Simulation summary

Ca₂NbIr₄Ge₃ (P4̄m2) | r²SCAN | reflectivity (450 nm): 46 % | reflectivity (550 nm): 47 % | reflectivity (633 nm): 51 % | reflectivity (650 nm): 53 %
HfTiCSe (P6₃mc) | r²SCAN | reflectivity (450 nm): 30 % | reflectivity (550 nm): 37 % | reflectivity (633 nm): 47 % | reflectivity (650 nm): 49 %
Ta4Rh5Ir4 (I4/m) | r²SCAN | reflectivity (450 nm): 58 % | reflectivity (550 nm): 58 % | reflectivity (633 nm): 57 % | reflectivity (650 nm): 58 %
HfIrPt₂ (P4/mmm) | r²SCAN | reflectivity (450 nm): 55 % | reflectivity (550 nm): 47 % | reflectivity (633 nm): 51 % | reflectivity (650 nm): 52 %
ScCoPdGa (F4̄3m) | r²SCAN | reflectivity (450 nm): 40 % | reflectivity (550 nm): 52 % | reflectivity (633 nm): 49 % | reflectivity (650 nm): 51 %
Hf₆Ru₇Ga₁₆ (Fm3̄m) | r²SCAN | reflectivity (450 nm): 42 % | reflectivity (550 nm): 52 % | reflectivity (633 nm): 55 % | reflectivity (650 nm): 56 %
IrGa₂ (Pnma) | r²SCAN | reflectivity (450 nm): 46 % | reflectivity (550 nm): 45 % | reflectivity (633 nm): 45 % | reflectivity (650 nm): 45 %
SrMgPt₂Ga (I4̄m2) | r²SCAN | reflectivity (450 nm): 46 % | reflectivity (550 nm): 55 % | reflectivity (633 nm): 56 % | reflectivity (650 nm): 56 %
SrPdZn (P6̄m2) | r²SCAN | reflectivity (450 nm): 49 % | reflectivity (550 nm): 62 % | reflectivity (633 nm): 58 % | reflectivity (650 nm): 57 %
AgNi2AuO4 (P-6m2) | r2SCAN+U | reflectivity (450 nm): 21 % | reflectivity (550 nm): 16 % | reflectivity (633 nm): 24 % | reflectivity (650 nm): 22 %
MgPd₆Sb₂ (C2/m) | r²SCAN | reflectivity (450 nm): 45 % | reflectivity (550 nm): 48 % | reflectivity (633 nm): 56 % | reflectivity (650 nm): 58 %
Ag₂Au₂Zn₇ (Imm2) | r²SCAN | reflectivity (450 nm): 69 % | reflectivity (550 nm): 69 % | reflectivity (633 nm): 68 % | reflectivity (650 nm): 68 %
iron palladium (FePd) (P4/nmm) | r²SCAN | reflectivity (450 nm): 59 % | reflectivity (550 nm): 59 % | reflectivity (633 nm): 61 % | reflectivity (650 nm): 62 %
Ta₂Te (P4/nmm) | r2SCAN+rVV10 | reflectivity (450 nm): 46 % | reflectivity (550 nm): 50 % | reflectivity (633 nm): 53 % | reflectivity (650 nm): 53 %
La₃Au₂Zn (Cmmm) | r²SCAN | reflectivity (450 nm): 53 % | reflectivity (550 nm): 65 % | reflectivity (633 nm): 60 % | reflectivity (650 nm): 59 %
Hf₂NbMn (P4/mmm) | r²SCAN | reflectivity (450 nm): 45 % | reflectivity (550 nm): 50 % | reflectivity (633 nm): 60 % | reflectivity (650 nm): 61 %
MgAuGa₃ (P2₁/m) | r²SCAN | reflectivity (450 nm): 76 % | reflectivity (550 nm): 75 % | reflectivity (633 nm): 75 % | reflectivity (650 nm): 75 %
Mg3Cu2Al (Fd-3m) | r²SCAN | reflectivity (450 nm): 74 % | reflectivity (550 nm): 79 % | reflectivity (633 nm): 80 % | reflectivity (650 nm): 80 %
Pt₂HfIn (P6₃/mmc) | r²SCAN | reflectivity (450 nm): 44 % | reflectivity (550 nm): 34 % | reflectivity (633 nm): 35 % | reflectivity (650 nm): 36 %
Ca2Cu2Zn (Immm) | r²SCAN | reflectivity (450 nm): 59 % | reflectivity (550 nm): 69 % | reflectivity (633 nm): 73 % | reflectivity (650 nm): 74 %
La₄Ga₂Ge₅ (P2/m) | r²SCAN | reflectivity (450 nm): 48 % | reflectivity (550 nm): 48 % | reflectivity (633 nm): 52 % | reflectivity (650 nm): 53 %
Hf2ZrIr (P4/mmm) | r²SCAN | reflectivity (450 nm): 52 % | reflectivity (550 nm): 58 % | reflectivity (633 nm): 60 % | reflectivity (650 nm): 61 %
BaPdAuIn (R3m) | r²SCAN | reflectivity (450 nm): 44 % | reflectivity (550 nm): 53 % | reflectivity (633 nm): 61 % | reflectivity (650 nm): 62 %
Ni2CuGa (Pmmn) | r²SCAN | reflectivity (450 nm): 48 % | reflectivity (550 nm): 54 % | reflectivity (633 nm): 59 % | reflectivity (650 nm): 59 %
CaYAu₂ (Amm2) | r²SCAN | reflectivity (450 nm): 47 % | reflectivity (550 nm): 57 % | reflectivity (633 nm): 60 % | reflectivity (650 nm): 62 %
YAgAu (Cmcm) | r²SCAN | reflectivity (450 nm): 49 % | reflectivity (550 nm): 51 % | reflectivity (633 nm): 53 % | reflectivity (650 nm): 53 %
LaMnCuGe₂ (I4̄m2) | r²SCAN | reflectivity (450 nm): 48 % | reflectivity (550 nm): 48 % | reflectivity (633 nm): 49 % | reflectivity (650 nm): 49 %
Sc₆Rh₅Ge (Immm) | r²SCAN | reflectivity (450 nm): 31 % | reflectivity (550 nm): 38 % | reflectivity (633 nm): 52 % | reflectivity (650 nm): 56 %
YIr₆Ge₄ (P6̄m2) | r²SCAN | reflectivity (450 nm): 47 % | reflectivity (550 nm): 49 % | reflectivity (633 nm): 49 % | reflectivity (650 nm): 50 %
La2AgIn (Fm-3m) | r²SCAN | reflectivity (450 nm): 53 % | reflectivity (550 nm): 56 % | reflectivity (633 nm): 53 % | reflectivity (650 nm): 53 %
AcPtH₂ (R3̄m) | r²SCAN | reflectivity (450 nm): 12 % | reflectivity (550 nm): 26 % | reflectivity (633 nm): 55 % | reflectivity (650 nm): 55 %
Y₄CuZn₂Ga (R3̄m) | r²SCAN | reflectivity (450 nm): 48 % | reflectivity (550 nm): 48 % | reflectivity (633 nm): 48 % | reflectivity (650 nm): 48 %